First-principles data

Formula  Case  Functional  d(In–Br) for the bond formed by the reaction [Å]  Mayer bond order of the In–Br bond formed in the reaction
the reactant complex of the gas-phase ligand exchange ScBr3 + In(CH3)3 → Sc(CH3)Br2 + In(CH3)2Br  singlet  ωB97X-D3(BJ)  5.58  0.00